With r2SCAN-L, we obtain for tetragonal Ru<sub>2</sub>TiSb (I4/mmm, #139) a mass density of 9.90 g cm⁻³ and a DOS at E<sub>F</sub> of 0.43 per eV per atom.
With r2SCAN+rVV10, we obtain for tetragonal KLa<sub>3</sub>Te<sub>4</sub> (I4/mmm, #139) a bulk modulus K of 49 GPa.
Calculations on trigonal Ta<sub>8</sub>Pt<sub>2</sub>C<sub>7</sub> (0001) (P-3m1, #164) with PBEsol yield a surface energy σ of 1.46 J/m².
Calculations on ReRuAlSi2 (I4mm) with r2SCAN yield a formation energy of -0.60 eV atom⁻¹.
With r2SCAN+rVV10, we obtain for tetragonal ScO(OH) (I4/m, #87) an elastic shear modulus of 23 GPa and a Young's modulus of 64 GPa.
With r2SCAN+rVV10, we obtain for hexagonal CuNbSe<sub>2</sub> (P6<sub>3</sub>mc, #186) a formation energy of -0.71 eV atom⁻¹.
With r2SCAN, we obtain for monoclinic Hf<sub>2</sub>Zr<sub>2</sub>MoC<sub>5</sub> (C2/m, #12) an average volume per atom of 12.2 Å3/atom.
Calculations on Cu3Ni2SbO6 (C2/m) with r2SCAN+U yield a maximum magnetic moment on an individual atom of 1.69 μB, a saturation magnetization of 0.00 T and an E(lowest non-FM order) − E(FM) of -3 meV per magnetic atom.
Calculations on orthorhombic Hf<sub>5</sub>In<sub>2</sub>B<sub>8</sub> (Immm, #71) with r2SCAN yield a magnetization M of 0.00 μ_B/atom.
With a learned potential, on a structure that the potential relaxed and DFT didn't, we obtain for Mg4TiO5 (I4/mmm) a volume after relaxation with a machine-learning interatomic potential instead of DFT of 9.40 Å3/atom, a ΔE<sub>f</sub> with both energy and relaxation from an ML potential instead of DFT of -2.938 eV atom⁻¹ and a ML-potential decomposition energy (negative if stable, structure relaxed by the potential and not by DFT) of 113 meV/atom.
With r2SCAN, we obtain for orthorhombic Cu<sub>2</sub>Mg<sub>7</sub>Zn<sub>19</sub>Te<sub>27</sub> (Imm2, #44) a bulk modulus K of 47 GPa.
Calculations on hexagonal Ti<sub>2</sub>BN (P6<sub>3</sub>/mmc, #194) with r2SCAN yield a formation energy of -1.43 eV atom⁻¹.